When an extra Co atom in amorphous SiO2 of ordinary density, built by bond switching (mean over cells' lowest sites) is calculated with r2SCAN+rVV10 on r2SCAN geometries (remark: not checked against measurements; the glass is a bond-switching model), the ε(2+/+) − Ev is 1.83 eV, the ε(+/0) − Ev is 4.07 eV and the ε(0/−) − Ev is 4.74 eV.

We ran optB88-vdW on rev-vdW-DF2 geometries on an ordered monolayer of the phosphonic acid C6H7O3P (R-PO(OH)2 → RPO3H* + H*, R = phenyl, H* on a surface anion) on bare tetragonal SrTiO3(001), TiO2-ended (2.2 molecules per nm², 2 per cell) (remark: this kind of calculation missed its lab check; such changes were mostly too negative) and found that its coating-induced work function change Δφ from the vacuum level shift under flat-band conditions is -0.82 eV.

We ran BEEF-vdW on rescaled rev-vdW-DF2 geometries on nitrogen ingress at the Si/Ti-terminated (210) face of TiSi (axes b < c < a, the most weakly bound atom of an adsorbed layer of 5.1 N atoms/nm² (5 per cell), with the others left on the surface, from its most stable site up to 2.15 Å deep to that 2.15 to 4.3 Å deep) (remark: not checked against measurements) and found that its overall classical barrier height (ZPE excluded) is 1.68 eV.

We ran rev-vdW-DF2 on CHCHCHC* dissociation to CCHCHC* + H* on the RuAl(110) surface exposing both Al and Ru (remark: not checked against measurements) and found that its ΔEr (each adsorbed species calculated separately) is -0.41 eV.

We ran r²SCAN on an additional O atom in a-Zr41Si11N48 (in one cell, at the most stable site, with nearby atoms Zr 2.13, Zr 2.16, Zr 2.18, Zr 2.24 Å away) (remark: a most stable site has a host atom moved to another place, and a lower one may have been missed; a learned potential made the glass) and found that its q_Bader(O) is -1.37 e, its rough estimate of the partial volume of oxygen is 1.6 Å³ and its Δr_max over all host atoms (found for N) is 2.67 Å.

When a sulfur–gold defect pair (SSi–AuSi) in silicon-I (net spin 2 μB at charge +1 and 1 μB at charge 0) is calculated with DD-r2SCAN (remark: the spin is unsure; such values missed their lab check), the energy released on relaxing charge state +1 from the equilibrium geometry of charge state 0 to its own is 0.16 eV, the SHR in charge state +1, from the geometry of charge state 0 is 10, the effective phonon energy ħΩ in charge state +1, along the +1/0 configuration coordinate is 16 meV, the energy released on relaxing charge state 0 from the equilibrium geometry of charge state +1 to its own is 0.15 eV, the SHR in charge state 0, from the geometry of charge state +1 is 10 and the effective phonon energy ħΩ in charge state 0, along the +1/0 configuration coordinate is 15 meV.

When N_O near the a-HfO2/a-InGa3Zn2O8 interface (2.3 Å into the amorphous InGa3Zn2O8 from interface 1, at a site bonded to 2 Ga + 1 In, Fermi level at the VBM of amorphous InGa3Zn2O8, against N2 molecules and O2 molecules) is calculated with r²SCAN (remark: one site in one model; includes a wider rearrangement of the stack; not checked against measurements), the ΔHf (q = 0) is 4.29 eV.

When an unsupported Ø 1.01 nm nanowire with [100] axial orientation, made of tantalum carbide in Fm-3m (32 atoms per repeat, as Ta16C16) is calculated with PBEsol + non-self-consistent spin-orbit coupling on rescaled r2SCAN geometries, the electronic density of states at the Fermi energy, N(EF) is 0.355 states/(eV atom).

We ran RPBE on r2SCAN geometries on rhodium substituting for zirconium (RhZr) in zirconium diboride in P6/mmm (rich limits set by the pure elements or spontaneous vacancies, ignoring other compounds) (remark: not checked against measurements; may not be converged with the cell's size) and found that its solution energy of Rh under Zr-rich conditions, relative to bulk Rh is 4.44 eV and its solution energy of Rh under B-rich conditions, relative to bulk Rh is 1.46 eV.

When B interstitial in a-Zr41Si11N48 (relaxed from the largest voids, mean over sites) is calculated with r²SCAN (remark: this method missed its lab check; a learned potential made the glass; single hops understate the barrier to diffusion), the smallest single-jump activation barrier is 1.06 eV and the saddle-point energy of the lowest-barrier hop relative to bulk B is 1.57 eV.

We ran B2GP-PLYP-D3(BJ)//ωB97X-D3(BJ) on the gas-phase dissociative electron attachment e⁻ + Sc(NH2)(OiPr)2 → Sc(OiPr)2 + NH2⁻ (remark: not checked against measurements) and found that its thermochemical threshold at 0 K is 3.58 eV.

When the reaction Zr(acac)* + F* + Sn(acac)2(g) → Zr(acac)2* + SnF(acac)(g) at a top Zr atom (originally bonded to 6 F; already out on the surface, 6.4 Å from its lattice site) on F-terminated m-ZrO2(-111) (18.0 F nm⁻²) (in a rebuilt form of the surface, 1.33 nm² cell) is calculated with r2SCAN+rVV10 (remark: not checked against measurements; includes a rearrangement of the surface; the last uptake includes an O atom's return to its site; the surface has many rebuilt forms, and lower ones may exist; the surface is metastable, as it has a lower form), the ligand-uptake reaction energy is -0.98 eV.

We ran TASK on r2SCAN geometries on F-43m BP with [Be_B] = 2.7×10²¹ cm⁻³ (6.25% of B sites) (periodic array of neutral dopants, at the undoped r2SCAN lattice, no spin-orbit coupling) (remark: the same calculation in HSE06 missed its lab check) and found that its optical effective mass of holes m*_opt is 0.412 m_e and its unscreened plasma energy ħω_p is 3.00 eV.

We ran PBEsol ΔSCF on r2SCAN+rVV10 geometries on a C atom (bonded to H and 2 C, and to Mo of the surface; one of 2 alike) of intact adsorbed MgCp2 on Mo(110) (clean surface) (coverage 0.89 per nm²) (remark: not checked against measurements; partly dissociated, with a bond stretched by over 18%) and found that its core-level C 1s binding-energy shift (relative to C bonded to H, 2 C and Mg in gaseous MgCp2, after adding the adsorbate-free surface's work function) is -1.15 eV.

When a germanium–beryllium defect pair (GeAl–BeAl) in w-aluminum nitride (in its lowest form at each charge) is calculated with r²SCAN (remark: the pair may not be bound; its two charges lie on unlike sites or axes; not checked against measurements), the ε(0/2−) − Ev is 4.61 eV, the pressure coefficient of ε(0/-2) − EV is 29 meV/GPa and the shift per unit pressure of the (0/-2) trap depth measured from the conduction band edge, EC − ET is 13 meV/GPa.

We ran r²SCAN on yttrium oxide in Ia-3 (bixbyite-type structure, in tension along [100], other stresses relaxed) (remark: not checked against measurements; approximate; only a few wavevectors were tested) and found that its ideal strength (true stress, limited by phonon instability) is 34.4 GPa and its tensile engineering strain at first instability is 18.5 %.

We ran r2SCAN+rVV10 on the reaction Si-C + H2S → Si-SH + H-C of one molecule with one Si-C bond in amorphous SiOCN with 11 at.% H (Si40O40N18C10H14 model) (at one 1.88 Å bond picked as typical, with the attacked Si bonded to 2 O, 1 N and 1 C, and the leaving C to 4 Si at angles of 105°, 111° and 122° to the bond) (remark: barely checked against measurements; the glass is a bond-switching model; probably about 0.2 eV too low, to judge by coupled cluster on molecules) and found that its TS energy (relative to the isolated molecule and bare glass) is 2.41 eV and its ΔE‡ relative to the molecule's lowest minimum beside the bond is 2.84 eV.

When the gas-phase dissociative ionization e⁻ + ScCl3(SMe2) → ScCl2(SMe2) + Cl⁺ + 2 e⁻ is calculated with CCSD(T)//ωB97X-D3(BJ) (remark: not checked against measurements), the thermochemical threshold at 0 K is 18.43 eV.

When a single Zr atom adsorbed on Os(0001) is calculated with r2SCAN+rVV10 (remark: this method missed its lab check on barriers), the lowest hopping diffusion barrier is 0.431 eV.

When C on O's site next to interstitial Li in alpha-quartz SiO2 in P3221 (net spin 1 μB at charge +2 and 2 μB at charge +1, in a metastable form at charge +1) is calculated with HISS (remark: one charge is never the lowest (negative U); the pair isn't bound at some charges; from an extrapolated curve; such values missed their lab check), the energy released on relaxing charge state +1 from the equilibrium geometry of charge state +2 to its own is 3.82 eV.

When a bismuth–arsenic defect pair (BiGe–AsGe) in diamond-cubic germanium (net spin 0 μB at charge +2 and 1 μB at charge +1) is calculated with r²SCAN (remark: one charge is never the lowest (negative U); the pair isn't bound at some charges), the generalised configuration coordinate offset ΔQ between the +2 and +1 charge states is 1.54 amu^½ Å and the ΔR_max between charge states +2 and +1 is 0.10 Å.

We ran r²SCAN on a nitrogen–aluminum defect pair (NO–AlSn) in rutile tin dioxide in P4_2/mnm (charge +4, C1 symmetry) (remark: the defect has a further local mode, which wasn't calculated) and found that its mean separation of the defect's nitrogen atom from 2 neighbouring oxygen atoms is 1.267 Å, its mean separation of the defect's aluminum atom from 3 neighbouring oxygen atoms is 1.756 Å and its total magnetic moment (spin contribution) is 0 Bohr magnetons.

When a short-circuited V(111)/wurtzite AlN(0001)/V(111) capacitor (8 cation planes thick, bcc V strained to fit the film, abrupt single-domain model) is calculated with HSE06 band edges on the r2SCAN+rVV10 line-up (remark: this method missed its lab check; an electrode reconstructed), the electron Schottky barrier height with polarization pointing away from the interface is 2.72 eV, the Schottky barrier for electrons ΦBn (P toward the contact) is 2.48 eV, the hole Schottky barrier height with polarization pointing away from the interface is 2.94 eV and the hole barrier height for polarization directed toward the interface is 3.18 eV.

We ran LDA on planar-constrained hexagonal h-BeO with 25% of the cations replaced by Mg (stress-free, one quasi-random Be36Mg12O48 cell) (remark: not checked against measurements) and found that its total energy relative to the wurtzite structure is 251.6 meV per formula unit.

When the reaction Hf* + 4 F* + HNMe2(g) → Hf vacancy + HfF3(NMe2)(g) + HF(g) at a top Hf atom (originally bonded to 6 F) on (-111) facet of HfF4 (1.78 nm² cell) is calculated with rev-vdW-DF2//r2SCAN+rVV10 (remark: r2SCAN+rVV10 missed its lab check on which materials etch), the net reaction energy per atom removed is 3.40 eV.

When an oxygen–germanium defect pair (OC–GeC) in cubic diamond (carbon) (charge -1, spin 1/2, about C1 symmetry, nucleus: C with 4 C at 1.48 to 1.56 Å, 1.48 Å from the atom with the most spin) is calculated with HSE, the smallest-magnitude principal value of the ¹³C hyperfine tensor is -22.8 MHz, the intermediate-magnitude principal value of the ¹³C hyperfine tensor is -27.0 MHz, the ¹³C hyperfine tensor eigenvalue with the largest absolute value is -28.0 MHz and the core spin-polarisation contribution to the ¹³C Fermi contact term is 2.99 MHz.

We ran TASK on r2SCAN geometries on F-43m GaSb with [Ge_Sb] = 1.1×10²¹ cm⁻³ (6.25% of Sb sites) (periodic array of neutral dopants, at the undoped r2SCAN+rVV10 lattice, no spin-orbit coupling) (remark: not checked against measurements) and found that its depth of the Fermi level below the VBM is 0.408 eV and its depth of the Fermi level below the CBM is 1.238 eV.

We ran HSE on O on Sb's site in zinc-blende GaSb in F-43m (net spin 0 μB at charge +1 and 1 μB at charge 0) (remark: one charge is never the lowest (negative U)) and found that its ε(+/0) − Ev is 0.54 eV and its Ec − ε(+/0) is 0.23 eV.

When a nitrogen–germanium defect pair (NO–GeZr) in m-zirconia (charge 0, spin 1/2, on the O site with 3 Zr at a mean 2.09 Å, about C1 symmetry, nucleus: O with 1 Ge at 1.86 Å and 2 Zr at 2.07 to 2.18 Å, 2.73 Å from the atom with the most spin) is calculated with HSE (remark: this charge is never the stable one), the site-projected net spin of p character (PAW sphere) is 0.013 electrons.

When a short-circuited Mo(110)/wurtzite Al0.67Sc0.33N(0001)/Mo(110) capacitor (8 cation planes thick, ordered alloy with zigzag chains of the rarer cation, bcc Mo strained to fit the film, abrupt single-domain model, with Pt in place of the metal of the electrode's first plane at its top interface, polarized away from the top interface) is calculated with LDA on r2SCAN+rVV10 geometries (remark: not checked against measurements; an electrode reconstructed), the n-type barrier-height shift at the top interface compared with the unmodified one is 0.72 eV.

When Zr on Hf's site next to a vacancy of O in monoclinic HfO2 in P21/c (charge -1, spin 1/2, on the O site with 4 Hf at a mean 2.20 Å, about C1 symmetry, nucleus: Zr with 6 O at 2.12 to 2.28 Å, part of the defect and with the most spin) is calculated with DD-PBE0 on HSE06 geometries, the atomic spin population (Voronoi partitioning) is 0.408 electrons.

When the reaction Ga(CH3)3(g) → Ga(CH3)2* + CH3* (dissociative adsorption; Ga(CH3)2 goes to the As atom and CH3 to the Al atom) at two bonded surface atoms (bare Al and bare As) on clean GaAs(110) (1.35 nm² cell) is calculated with r2SCAN+rVV10 (remark: not checked against measurements), the product energy referenced to the separated reactants is -1.69 eV.